DFT results

rev-vdW-DF2 run on Hf(cyclo[CCHCHCHCH])Cl3 adsorbed on Hf/N-terminated HfN(100) finished: r_max(Hf–Cl), adsorbate-internal bonds = 2.61 Å